DFT results

When monoclinic FeCr(BO3)2 [P21/c] is calculated with r2SCAN+U, the net magnetic moment μ is 0.00 μB per atom.
We ran r2SCAN on tetragonal CsFeF4 [I-42m] and found that its net magnetic moment μ is 0.83 μB per atom.
We ran r2SCAN+rVV10 on Si4BiAs5 [P-3m1] and found that its net magnetic moment μ is 0.00 μB per atom.
When monoclinic CrWCl6 [Cm] is calculated with r2SCAN, the net magnetic moment μ is 0.00 μB per atom.
When rhombohedral SnP3 [R-3m] is calculated with r2SCAN+rVV10, the net magnetic moment μ is 0.00 μB per atom.
We ran optB86b-vdW on monoclinic POI3 [C2] and found that its net magnetic moment μ is 0.00 μB per atom.
We ran PBEsol on tetragonal CsSn2Cl5 [I4/mcm] and found that its net magnetic moment μ is 0.00 μB per atom.
We ran r2SCAN on hexagonal SrBeSi2N4 [P-62c] and found that its net magnetic moment μ is 0.00 μB per atom.
When orthorhombic KAcSiS4 [Ama2] is calculated with HSEsol, the net magnetic moment μ is 0.00 μB per atom.
We ran r2SCAN on PuNi2Si2 [I4/mmm] and found that its net magnetic moment μ is 0.00 μB per atom.
When monoclinic BaMgZnBi2 [P2/m] is calculated with r2SCAN, the net magnetic moment μ is 0.00 μB per atom.
When orthorhombic SrSc2O4 [Cmcm] is calculated with r2SCAN+U, the net magnetic moment μ is 0.00 μB per atom.
When monoclinic TiTeBr [Pm] is calculated with r2SCAN, the net magnetic moment μ is 0.33 μB per atom.
When orthorhombic LiDyO2 [Pnma] is calculated with HSE06 (remark: 4f moments left out), the net magnetic moment μ is 0.00 μB per atom.
When tetragonal EuBi3O4Br4 [P4mm] is calculated with r2SCAN+rVV10 (remark: the magnetic order is undecided), the net magnetic moment μ is 0.50 μB per atom.
We ran r2SCAN+U+rVV10 on triclinic Mo3O3Cl11 [P1] (remark: the magnetic order is undecided) and found that its net magnetic moment μ is 0.06 μB per atom.